Computed values

compound; case; method; remark; log10 of the first-order rate constant in s⁻¹ for barrier crossing from the adsorbed state at 100 °C; log10 of the first-order rate constant in s⁻¹ for barrier crossing from the adsorbed state at 200 °C; log10 of the first-order rate constant in s⁻¹ for barrier crossing from the adsorbed state at 300 °C; log10 of the first-order rate constant in s⁻¹ for barrier crossing from the adsorbed state at 400 °C
hydroxylated α-cristobalite SiO2(101) (single silanols, 4.9 OH/nm²); "reaction Sn-O-H* + Ti(OMe)4 → Sn-O-Ti(OMe)3* + MeOH (next cycle's ligand exchange; following O-H* + SnCl4 → O-SnCl3* + HCl and then O-SnCl3* + H2O → O-SnCl2(OH)* + HCl and then O-SnCl2(OH)* + H2O → O-SnCl(OH)2* + HCl and then O-SnCl(OH)2* + H2O → O-Sn(OH)3* + HCl; the grafted Sn is bonded to one O and one OH of the surface), simulation cell of area 1.63 nm²"; transition-state theory on rev-vdW-DF2//r2SCAN+rVV10; "r2SCAN+rVV10 missed its lab check on barriers; a lower path may exist; other bonds change too; the products lie above the transition state; the starting surface has a lower form"; 3.5; 5.4; 6.6; 7.5